DFT results

When an O atom (bonded to 1 In, 1 Ga and 2 Zn at 1.87 to 2.26 Å) in InGaZnO₄ in a low-density amorphous state at 4.75 g/cm³ (quenched structure 8, no defects) is calculated with HSE06 on r2SCAN geometries (remark: such values missed their lab check; a learned potential made the glass), the ¹⁷O quadrupolar coupling constant C_Q is -4.27 MHz. When an O atom (bonded to 4 Zn; 3.01 Å from the defect) at an O vacancy (charge +2; the missing O was bonded to 4 Zn; nearest metals Zn at 2.1 Å, Zn at 2.4 Å, Zn at 2.5 Å, Zn at 2.9 Å and Ga at 3.0 Å) in a-GaZnO (Ga:Zn = 1:2) is calculated with DFT-r2SCAN (remark: such values missed their lab check; a learned potential made the glass; includes a lasting rearrangement of the glass), the ¹⁷O quadrupolar coupling constant C_Q is 3.01 MHz and the ηQ is 0.83. We ran DFT-r2SCAN on an O atom (of a hydroxyl; neighbours Ga at 1.85 Å (which has 4 O), Ga at 1.97 Å (4 O); H at 0.984 Å; 0.98 Å from the defect) at interstitial H (charge -1; as a hydroxyl; nearest metals Ga at 2.5 Å, Ga at 2.5 Å, Zn at 2.9 Å, Ga at 3.0 Å and Ga at 3.2 Å) in a-GaZnO (Ga:Zn = 2:1) (remark: such values missed their lab check; a learned potential made the glass; metals trap two of the electrons, and in HSE06 such forms are almost never as stable as charge +1; includes a lasting rearrangement of the glass) and found that its ¹⁷O quadrupolar coupling constant C_Q is 6.90 MHz and its ηQ is 0.75. When an O atom (bonded to 1 In and 3 Zn at 1.93 to 2.25 Å) in a-In–Ga–Zn–O with cation ratio In:Ga:Zn = 4:2:3 (quenched structure 6, no defects) is calculated with HSE06 on r2SCAN geometries (remark: such values missed their lab check; a learned potential made the glass; the sign means little, as η is near 1), the ¹⁷O quadrupolar coupling constant C_Q is 2.21 MHz. We ran DFT-r2SCAN on an O atom (bonded to 4 In; 3.26 Å from the defect) at interstitial H (charge -1; as a hydroxyl; nearest metals Zn at 2.4 Å, Zn at 2.5 Å, In at 2.7 Å, In at 2.7 Å and In at 3.5 Å) in amorphous In-Zn oxide (In:Zn = 5:1) (remark: such values missed their lab check; a learned potential made the glass; it may ionize in a larger cell; metals trap two of the electrons, and in HSE06 such forms are almost never as stable as charge +1; includes a lasting rearrangement of the glass) and found that its ¹⁷O quadrupolar coupling constant C_Q is -2.91 MHz and its ηQ is 0.42. We ran HSE06 on r2SCAN geometries on an O atom (bonded to 1 In and 2 Zn; to 1 In and 3 Zn without the defect; 3.71 Å from the defect) at interstitial H (charge -1; as a hydroxyl; nearest metals Ga at 2.5 Å, In at 2.5 Å, In at 2.6 Å, In at 2.7 Å and Zn at 2.8 Å) in a-In–Ga–Zn–O with cation ratio In:Ga:Zn = 1:1:4 (remark: such values missed their lab check; a learned potential made the glass; it may ionize in a larger cell; metals trap two of the electrons, and in HSE06 such forms are almost never as stable as charge +1; includes a lasting rearrangement of the glass) and found that its ¹⁷O quadrupolar coupling constant C_Q is 3.17 MHz. We ran LAK on r2SCAN geometries on an O atom (bonded to 2 In and 2 Zn at 1.98 to 2.46 Å) in a-In–Ga–Zn–O with cation ratio In:Ga:Zn = 3:1:1 (quenched structure 1, no defects) (remark: such values missed their lab check; a learned potential made the glass) and found that its ¹⁷O quadrupolar coupling constant C_Q is -2.93 MHz. We ran HSE06 on r2SCAN geometries on an O atom (of a hydroxyl; neighbours In at 2.08 Å (which has 5 O), In at 2.13 Å (6 O); H at 0.991 Å; 0.99 Å from the defect) at interstitial H (charge -1; as a hydroxyl; nearest metals Ga at 2.4 Å, In at 2.6 Å, In at 2.6 Å, In at 2.6 Å and In at 2.9 Å) in a-In–Ga–Zn–O with cation ratio In:Ga:Zn = 2:2:1 (remark: such values missed their lab check; a learned potential made the glass; it may ionize in a larger cell; metals trap two of the electrons, and in HSE06 such forms are almost never as stable as charge +1) and found that its ¹⁷O quadrupolar coupling constant C_Q is 6.04 MHz and its ηQ is 0.53. When an O atom (bonded to 1 In and 4 Zn; 2.64 Å from the defect) at an O vacancy holding one H (charge -1; as H on metal; the missing O was bonded to 2 In and 2 Zn; nearest metals Zn at 1.8 Å, In at 2.0 Å, In at 2.3 Å, Zn at 2.4 Å and Zn at 3.3 Å) in a-InZnO (In:Zn = 1:3) is calculated with LAK on r2SCAN geometries (remark: such values missed their lab check; a learned potential made the glass; it may ionize in a larger cell; metals trap two of the electrons, and in HSE06 such forms are almost never as stable as charge +1), the ¹⁷O quadrupolar coupling constant C_Q is -2.92 MHz. When an O atom (neighbours Ga at 1.89 Å (which has 4 O), In at 2.22 Å (5 O), In at 2.23 Å (5 O), In at 2.44 Å (6 O); 1.75 Å from the defect) at an O vacancy (charge +2; the missing O was bonded to 2 In and 1 Ga; nearest metals Ga at 2.0 Å, In at 2.0 Å, In at 2.9 Å, In at 3.4 Å and Ga at 3.5 Å) in amorphous In-Ga-Zn oxide (In:Ga:Zn = 1:2:1) is calculated with HSE06 on r2SCAN geometries (remark: such values missed their lab check; a learned potential made the glass; includes a lasting rearrangement of the glass), the ¹⁷O quadrupolar coupling constant C_Q is 3.08 MHz and the ηQ is 0.56. When an O atom (bonded to 2 Ga and 1 Zn; 3.21 Å from the defect) at an O vacancy (charge 0; the missing O was bonded to 1 In, 1 Ga and 2 Zn; nearest metals Zn at 1.6 Å, Ga at 1.8 Å, Zn at 1.8 Å, In at 2.9 Å and Zn at 3.4 Å) in amorphous In-Ga-Zn oxide (In:Ga:Zn = 2:1:2) is calculated with HSE06 on r2SCAN geometries (remark: such values missed their lab check; a learned potential made the glass), the ¹⁷O quadrupolar coupling constant C_Q is 5.83 MHz. We ran LAK on r2SCAN geometries on an O atom (bonded to 3 In and 1 Zn; 3.04 Å from the defect) at interstitial H (charge +1; as a hydroxyl; nearest metals In at 2.4 Å, In at 2.6 Å, Ga at 2.6 Å, Ga at 2.6 Å and Zn at 2.7 Å) in a-In–Ga–Zn–O with cation ratio In:Ga:Zn = 3:2:1 (remark: such values missed their lab check; a learned potential made the glass) and found that its ¹⁷O quadrupolar coupling constant C_Q is 1.76 MHz. We ran LAK on r2SCAN geometries on an O atom (bonded to 3 In; 2.77 Å from the defect) at an O vacancy holding one H (charge +1; as H on metal; the missing O was bonded to 1 In and 2 Ga; nearest metals Ga at 1.8 Å, Ga at 2.2 Å, In at 2.3 Å, In at 3.2 Å and Ga at 3.2 Å) in amorphous In-Ga oxide (In:Ga = 3:1) (remark: such values missed their lab check; a learned potential made the glass) and found that its ¹⁷O quadrupolar coupling constant C_Q is 5.51 MHz. When an O atom (bonded to 3 Ga; 2.56 Å from the defect) at an O vacancy holding one H (charge +1; as H on metal; the missing O was bonded to 3 Ga; nearest metals Ga at 1.7 Å, Ga at 1.9 Å, Ga at 2.1 Å, Ga at 3.3 Å and Ga at 3.4 Å) in Ga₂O₃ in the amorphous state is calculated with LAK on r2SCAN geometries (remark: such values missed their lab check; a learned potential made the glass), the ¹⁷O quadrupolar coupling constant C_Q is 5.31 MHz. When an O atom (bonded to 3 In at 2.12 to 2.15 Å) in a-In–Ga–Zn–O with cation ratio In:Ga:Zn = 10:1:1 (quenched structure 4, no defects) is calculated with HSE06 on r2SCAN geometries (remark: such values missed their lab check; a learned potential made the glass), the ¹⁷O quadrupolar coupling constant C_Q is 5.55 MHz. When an O atom (bonded to 4 In; 3.21 Å from the defect) at interstitial H (charge +1; as a hydroxyl; nearest metals Ga at 2.4 Å, In at 2.6 Å, In at 2.6 Å, Zn at 2.7 Å and In at 2.8 Å) in a-In–Ga–Zn–O with cation ratio In:Ga:Zn = 3:1:2 is calculated with HSE06 on r2SCAN geometries (remark: such values missed their lab check; a learned potential made the glass), the ¹⁷O quadrupolar coupling constant C_Q is 1.66 MHz. When an O atom (bonded to 2 Ga and 1 Zn at 1.86 to 1.98 Å) in a-In–Ga–Zn–O with cation ratio In:Ga:Zn = 1:3:2 (quenched structure 5, no defects) is calculated with r2SCAN with semicore states (remark: such values missed their lab check; a learned potential made the glass), the ¹⁷O quadrupolar coupling constant C_Q is 5.30 MHz. We ran DFT-r2SCAN on an O atom (bonded to 2 Ga and 1 Zn at 1.82 to 1.92 Å) in a-In–Ga–Zn–O with cation ratio In:Ga:Zn = 1:1:2 (quenched structure 2, no defects) (remark: such values missed their lab check; a learned potential made the glass) and found that its ¹⁷O quadrupolar coupling constant C_Q is 5.38 MHz and its ηQ is 0.49. We ran DFT-r2SCAN on an O atom (bonded to 2 In, 1 Ga and 1 Zn; 3.88 Å from the defect) at interstitial H (charge +1; as a hydroxyl; nearest metals In at 2.6 Å, Zn at 2.6 Å, In at 2.6 Å, In at 2.6 Å and In at 2.7 Å) in amorphous In-Ga-Zn oxide (In:Ga:Zn = 5:1:3) (remark: such values missed their lab check; a learned potential made the glass) and found that its ¹⁷O quadrupolar coupling constant C_Q is 1.85 MHz and its ηQ is 0.75. We ran LAK on r2SCAN geometries on an O atom (bonded to 2 Ga and 1 Zn; 3.01 Å from the defect) at an O vacancy (charge +2; the missing O was bonded to 2 Ga and 2 Zn; nearest metals Ga at 2.2 Å, Ga at 2.4 Å, Zn at 2.5 Å, Zn at 2.7 Å and Ga at 3.0 Å) in a-GaZnO (Ga:Zn = 5:1) (remark: such values missed their lab check; a learned potential made the glass; includes a lasting rearrangement of the glass) and found that its ¹⁷O quadrupolar coupling constant C_Q is -5.16 MHz. We ran LAK on r2SCAN geometries on an O atom (bonded to 3 In and 1 Ga; 3.33 Å from the defect) at an O vacancy holding two H (charge 0; as two H on metals; the missing O was bonded to 3 In and 1 Zn; nearest metals In at 2.0 Å, In at 2.2 Å, In at 2.3 Å, Zn at 3.1 Å and Ga at 3.6 Å) in a-In–Ga–Zn–O with cation ratio In:Ga:Zn = 2:1:1 (remark: such values missed their lab check; a learned potential made the glass) and found that its ¹⁷O quadrupolar coupling constant C_Q is -2.43 MHz. When an O atom (bonded to 2 In and 1 Ga; 3.44 Å from the defect) at interstitial H (charge +1; as a hydroxyl; nearest metals In at 2.7 Å, In at 2.7 Å, Ga at 2.8 Å, In at 2.8 Å and In at 2.9 Å) in a-InGaO (In:Ga = 1:1) is calculated with DFT-r2SCAN (remark: such values missed their lab check; a learned potential made the glass; includes a lasting rearrangement of the glass), the ¹⁷O quadrupolar coupling constant C_Q is 4.85 MHz and the ηQ is 0.70.